r2SCAN+rVV10 predicts that an isolated Au adatom on Ta(110) under 1.5% biaxial compressive strain has a d(ad–Ta), shortest, most stable site of 2.67 angstrom, a zad − z_top(clean) at the lowest-energy site of 2.04 angstrom, a Bader charge at the lowest-energy site of -0.72 e and an adatom spin moment magnitude (Hirshfeld) at the preferred adsorption site of 0.00 μB.
r2SCAN+rVV10 gives an F atom (in F5Mo; bonded to Mo; one of 3 alike) of reacted MoF6 (split into F5MoO (with O from the slab, on Zn) and F (on Zn)) on fluorinated wurtzite ZnO(101̄0) with 11.9 F per nm² (at a coverage of 0.75/nm²) (remark: the surface is metastable, as it has a lower form; other products may be lower) a fluorine–molybdenum bond length of 1.83 angstrom and a height above the topmost non-hydrogen atom of the adsorbate-free surface of 1.9 angstrom.
ωB97M-V//r2SCAN+rVV10 predicts that the ligand transfer F* + HCl → Cl* + HF, which hands Cl to a top Sc atom (originally bonded to 6 F) on ScF₃(100) (6-fold coordinated site) (1.62 nm² surface cell) (remark: not checked against measurements) has an energy of adsorption before the reaction step (negative if bound) of -0.41 eV, an energy change of reaction, separated reactants to products after desorption of 0.15 eV, an E(adsorbed products) − E(separated reactants) of -1.06 eV, a ΔE_des of the gaseous product of 1.21 eV and an E_rxn for the most stable form of the surface found, isolated reactants to isolated products of -0.02 eV.
r2SCAN ΔSCF on r2SCAN+rVV10 geometries gives a Cl atom (bonded to Ta, and to Si of the surface; one of 2 alike) of intact adsorbed TaCl5 on clean Si(100)-p(2×2) with buckled dimers (at a coverage of 0.85/nm²) (remark: not checked against measurements; partly dissociated, with a bond stretched by over 18%; at best metastable, as a reacted form is lower) a Cl 2p3/2 CLS relative to gas-phase TaCl₅ (Cl bonded to Ta, averaged over 5 atoms) of -1.51 eV, an initial-state Cl 2p3/2 core-level shift vs. Cl bonded to Ta in gas-phase TaCl₅, averaged over 5 such atoms of 0.45 eV and a ΔBE_final(Cl 2p3/2) vs. Cl bonded to Ta in gas-phase TaCl₅, averaged over 5 atoms of this kind of -1.96 eV.
ωB97M-V/SMD//B3LYP-D4 gives the WO₃ model cluster WO₂(OH)-OWO₂OH at the second intermediate of its tungsten–oxygen bond cleavage by H₃PO₄ in aqueous medium (no further explicit waters, etchant at 1 mol/L, a path on which the metal first binds the new group; at this point: with the bond whole and a new group other than water on the metal) a W-O Wiberg bond order (bond to the leaving group) of 0.73, an IAO partial charge of the central W of 2.05 e and a leaving O atom charge (IAO) of -0.77 e.
r2SCAN+rVV10 predicts that the reaction Al-O + H2 → Al-H + H-O of one molecule with one Al-O bond in non-crystalline HfAl₂O₅ (in the product state for one representative 1.82 Å Al–O bond, attacked Al initially coordinated by 5 O, leaving O by 3 Al at 98° and 132° to that bond) (remark: a learned potential made the glass; other bonds change too; the attacked bond doesn't fully break) has a distance between the attacked Al and the leaving O of 2.01 angstrom, a r(Al_attacked–H_mol) for the molecule's attacking atom of 1.68 angstrom, a distance d(H–H) between the molecule's attacking atom and the atom being transferred of 2.94 angstrom and a d(O_leaving–H_transferred) of 0.98 angstrom.
rev-vdW-DF2 predicts that the band of the C-H stretch of CH bonded to two C and Ru (4 modes per cell) at the reacting site after the step C5H5* → C5H4* + H* (earlier: Cp is adsorbed alone) on clean (0001) surface of ruthenium (cell area 1.0 nm²) (remark: the product may have lower forms) has an average length of the bonds undergoing the stretching vibration of 1.093 angstrom.
RPBE predicts that Cl substituting for Si at the coincidence interface of tetragonal MoSi2(110) with O-terminated α-quartz SiO2(0001) (one solute atom per 1.59 nm², matched at 9:7 surface cells, rotated by 19°, SiO2 strained by 4.4% and 4%) (remark: not checked against measurements; an idealized interface, with no sites tried inside the SiO2; the partner has distorted; the solute relaxes over 1 Å off that site) has a min E_seg vs. substitutional solute in bulk MoSi₂ (E_seg < 0: segregation favored) of -3.74 eV.
HISS gives the oxygen vacancy near the interface of a HfO₂/SiO₂ bilayer on (001)-oriented Si₀.₅Ge₀.₅ strained to the lattice parameter of Si (0.3 Å into the Si0.5Ge0.5 from interface 1, the upper (001) face of Si0.5Ge0.5 against SiO2, total charge 0, reaction: Si-Si + HF → Si-F + H-Si) (remark: one path at one site in one model; an end point may not be fully relaxed; not checked against measurements) a reaction energy (negative = exothermic) of -0.73 eV.
PBEsol on r2SCAN geometries predicts that K diffusion via vacancies in N₃Nb₄ (space group I4/mmm) (Nb-site species + V_Nb pair, chemical-potential range cut off by elemental precipitation or spontaneous vacancies, stability against other compounds not imposed) (remark: the same calculation in r2SCAN missed its lab check; diffusion in real samples may be far faster) has a diffusion activation energy at the equilibrium vacancy concentration under Nb-rich conditions of 5.66 eV and a diffusion activation energy at the equilibrium vacancy concentration under N-rich conditions of 3.62 eV.
r2SCAN+rVV10 gives the reaction Hf-O + HCl → Hf-Cl + H-O of one molecule with one Hf-O bond in non-crystalline Hf₂Si₂O₅N₂ (at one 2.02 Å bond picked for a low transition state, with the attacked Hf bonded to 3 O and 2 N, and the leaving O to 1 Si and 1 Hf at an angle of 104° to the bond, in the product) (remark: a learned potential made the glass; the attacked bond doesn't fully break) a distance between the attacked Hf and the leaving O of 2.20 angstrom, a Hf···Cl separation of the attacked centre and the guest molecule's Cl of 2.64 angstrom, a distance between the Cl of the molecule and the transferred H of 2.02 angstrom and a d(O_leaving–H_transferred) of 1.00 angstrom.
r2SCAN-D4/SMD//B3LYP-D4 gives the aqueous cleavage of the Si-Ge bond of Si(OH)-Ge at a corner of a ten-atom cage cut from silicon and capped with H, as on a (111) face, with Si elsewhere (a cluster model of SiGe) by HF2⁻ (3 added explicit waters, c(etchant) = 1 mol/L, along the associative path) (remark: this method missed its lab check; the change with temperature is unreliable; rough, as its top isn't a saddle; ωB97M-V's barriers for Ge and SiGe are far above those from measured etch rates) a log10 of the reaction rate per bond in 1/s from the Eyring equation at 80 °C with 1 M etchant of 3.7.
DFT-HSE06 gives the nitrogen-vacancy–fluorine complex near the interface of Al₂O₃-capped GaN(0001) (6.2 Å inside GaN from interface 2, Al₂O₃/GaN on the (0001̄) N face) (remark: one site in one model; shallow levels aren't counted) a stable charge state at the VBM of GaN of 2 e and a favored charge state under n-type-limit conditions, EF = EC of GaN of 0.00 e.
rev-vdW-DF2//r2SCAN+rVV10 gives the reaction Hf(CO)2* + 4 F* → Hf vacancy + HfF4(CO)2(g) at a top Hf atom (originally bonded to 6 F) on non-crystalline HfOF₂ (1.39 nm² surface cell) (remark: not checked against measurements; a state may be metastable; one site of one small amorphous model) an energy cost of releasing the etch product from the surface into the gas phase of 2.33 eV.
r2SCAN+rVV10 gives the reaction Si-O + NH3 → Si-NH2 + H-O of one molecule with one Si-O bond in non-crystalline La₂Si₂O₇ (transition state, 1.61 Å bond chosen as representative, attacked SiO_4 site, leaving O bound to 1 Si and 2 La at 95° and 139° to the reacting bond) (remark: a learned potential made the glass; other bonds change too; the attacked bond doesn't fully break) an imaginary normal-mode frequency with the remainder of the glass matrix immobilized of 721 1/cm, a distance between the attacked Si and the leaving O of 1.72 angstrom, a Si···N separation of the attacked centre and the guest molecule's N of 2.13 angstrom, a distance between the N of the molecule and the transferred H of 1.44 angstrom and a d(O_leaving–H_transferred) of 1.10 angstrom.
DFT-r2SCAN predicts that Y on Si's site in 4H-SiC (space group P63mc) (on the quasi-cubic site of Si, net spin 1 μB at charge 0 and 0 μB at charge -1) (remark: such barriers missed their lab check, and real ones can be far lower) has a classical barrier for electron capture at charge state 0 (configuration-coordinate diagram) of 1.91 eV, a Marcus electron-capture barrier, q = 0 of 2.36 eV and a non-radiative hole-capture barrier by Marcus theory, starting from charge state -1 of 0.03 eV.
PBEsol on HSE06 geometries predicts that a C interstitial (Cᵢ) in germanium (at the measured lattice, charge +1, spin 1/2, about C2v symmetry, nucleus: C with 3 Ge at 1.86 to 1.95 Å, part of the defect and with the most spin) has an isotropic HFCC for ¹³C of 56.5 MHz, a b(¹³C) (where A∥ = a + 2b) of 43.9 MHz and an atomic spin population (Voronoi partitioning) of 0.510 electrons.
DD-PBE0 on HSE06 geometries predicts that Ca on Ga's site next to S on N's site in wurtzite GaN (space group P63mc) (charge +1, spin 1/2, about Cs symmetry, nucleus: Ga with 4 N at 1.92 to 1.95 Å, 1.95 Å from the atom with the most spin, mean of 2 alike) (remark: the isotropic part lacks core polarization) has an A_iso(⁶⁹Ga) of -92.5 MHz and a ⁶⁹Ga anisotropic hyperfine parameter b (A∥ = a + 2b) of 1.53 MHz.
DFT-r2SCAN predicts that an In atom (with a share of the trapped electrons; neighbours O at 2.14, 2.20, 2.31 and 2.34 Å; nearest metal Zn at 2.75 Å; 1.69 Å from the defect) at an O vacancy with one H 4.3 Å away (charge -1; as H on metal; the missing O was bonded to 2 In and 2 Zn; the metals nearest to the vacant site are In at 1.7 Å, Zn at 1.9 Å, Zn at 2.0 Å, Zn at 2.6 Å and Zn at 3.3 Å) in amorphous 1:1:2 indium-gallium-zinc oxide (remark: such values missed their lab check, which had only other elements; a learned potential made the glass; it may ionize in a larger cell; metals trap two of the electrons, and in HSE06 such forms are almost never as stable as charge +1; includes a lasting rearrangement of the glass; the sign means little, as η is near 1) has a ¹¹⁵In C_Q of 149 MHz and a quadrupolar asymmetry parameter ηQ of 0.99.
r2SCAN with a full core hole predicts that an O atom (neighbours Ga at 1.84 Å (which has 3 O), Zn at 1.98 Å (4 O), Zn at 2.01 Å (4 O), Zn at 2.26 Å (5 O); 2.86 Å from the defect) at an O vacancy (charge 0; the missing O was bonded to 2 Ga and 1 Zn; nearest metals Ga at 1.4 Å, Ga at 1.6 Å, Zn at 1.7 Å, Zn at 3.3 Å and Zn at 3.4 Å) in amorphous Ga-Zn oxide (Ga:Zn = 1:5) (1 eV broadening, energy scale calibrated to ZnO's measured peak) (remark: not checked against measurements; a learned potential made the glass) has a maximum cross-section σ_max of the 1st of 2 O K-edge absorption peaks of 0.93 Mb and a cross section at the 2nd of 2 maxima in the O K-edge NEXAFS of 1.08 Mb.
HSE06 ΔSCF predicts that an O atom (bonded to 1 N at 1.49 Å, 1 Ga at 1.91 Å and 1 Zn at 2.19 Å; bonded to the added N; 6.0 Å into the amorphous InGa3Zn2O8 from the other interface) at an O vacancy with added N (charge +1; 6.7 Å into the amorphous InGa3Zn2O8 from the interface) in a stack of a-HfO₂-coated a-InGa₃Zn₂O₈ (remark: atoms' shifts narrowly missed their lab check; one small model of the interface; includes a wider rearrangement of the stack) has an O 1s binding energy shift with respect to the same atom without the defect of 2.11 eV.
DFT-HSE06 gives the Al-Al pair (Al_{Hf}–Al_{Zr}) in ordered Hf₀.₅Zr₀.₅O₂ (space group Pc) (polar orthorhombic phase, Hf and Zr in alternate (001) planes, charge -1, spin 1/2, about C1 symmetry, nucleus: Zr with 7 O at 2.01 to 2.40 Å, 2.4 Å from the atom with the most spin) (remark: this charge is never the stable one; the isotropic part lacks core polarization) a Zr-91 spin-dipolar hyperfine constant A_dip (A∥ = A_iso + 2A_dip) of -0.27 MHz.
r2SCAN+rVV10 gives an in-plane P_Se–P_Se neighbour pair in unsupported monolayer 2H-WSe₂ (remark: such values missed their lab check) a (0/-) level relative to the valence band maximum of 0.47 eV, a (0/-) level's depth below the conduction band minimum of 1.23 eV, an ε(0/-1) − E_vac of -4.87 eV, a (-/2-) level relative to the valence band maximum of 1.42 eV, a (-/2-) level's depth below the conduction band minimum of 0.28 eV and an ε(-1/-2) − E_vac of -3.92 eV.
DFT-HSE06 predicts that Rh on the Ti site (Rh_{Ti}) in rutile (titanium dioxide) (charge +1, spin 1, about Cs symmetry, nucleus: O with 3 Ti at 1.93 to 1.98 Å, 3.53 Å from the atom with the most spin, mean of 2 alike) has a ¹⁷O HFC principal value Aii (lowest in magnitude) of -0.27 MHz, a ¹⁷O A-tensor eigenvalue of intermediate magnitude of -1.18 MHz, a largest-magnitude principal value of the ¹⁷O hyperfine tensor of -2.72 MHz and a core-polarisation term of the isotropic ¹⁷O HFCC of 0.81 MHz.